Calculated properties

Task: estimate the PBEsol result for HgMg2S6Zn3 (space group P3m1, no. 156).
Answer: hole effective mass (harmonic mean over directions) 0.482 mₑ, arithmetic mean of the Voigt and Reuss shear moduli 23.23 GPa, Young's modulus (Voigt–Reuss–Hill average) 62.44 GPa, stiffness matrix element C11 97.67 GPa and stiffness matrix element C12 52.05 GPa

Q: What does LDA give for Ga2STe2 (space group Imm2, no. 44)?
A: The calculated band gap is 1.3 eV.

Task: estimate the LDA (VWN) result for AuCl2HRb4 (space group P2/m, no. 10).
Answer: electron effective mass 0.44 mₑ

Q: What does PBEsol give for Bi4GeSnZn2 (space group I-4, no. 82)?
A: The minimum optical phonon frequency ω_min at the Γ point (imaginary modes negative) is 25.29 1/cm.

Q: What does r2SCAN+rVV10 give for CaSr2Zn (space group P4mm, no. 99)?
A: The density of states N(E) averaged over approximately EF ± 0.2 eV is 0.913 states/eV per atom and the mean Fermi speed is 3.485 10⁵ m/s.

Task: estimate the PBEsol result for Co3CuTa2 (space group R-3m, no. 166).
Answer: mean atomic volume 12 Å³ per atom

Q: What does PBEsol give for stannite Cu2HgGeS4 (space group I-42m) (+2.25% shear strain between [001] and [110]) (remark: without LO-TO splitting)?
A: The highest Γ-point phonon frequency is 368 1/cm.

Q: What does r2SCAN+rVV10 give for PtRuTi (space group P6_3/mmc, no. 194) (remark: doubtful: it includes the strain energy of another functional's geometry)?
A: The formation energy from the elements is -0.7 eV/atom.

Q: What does r2SCAN give for IrNiGe (space group P4/nmm)?
A: The ρλ along the c-axis is 8.856 10⁻¹⁶ Ω m².

Task: estimate the TASK result for CrPb2 (space group P6_222, no. 180) (remark: not the ground state).
Answer: magnetic moment 1.5 μB per atom

Task: estimate the SCAN result for ScPt7 (space group Fm-3m).
Answer: density of states N(E) averaged over approximately EF ± 0.2 eV 0.934 states/eV per atom

Q: What does r2SCAN give for NaTlS (space group P3m1)?
A: The density is 5.266 g cm⁻³, the average nearest-neighbor distance is 2.770 angstrom, the lattice parameter along the a axis is 4.086 angstrom, the c lattice constant is 5.657 angstrom and the average distance from the Na site to its 3 nearest neighbors is 2.731 angstrom.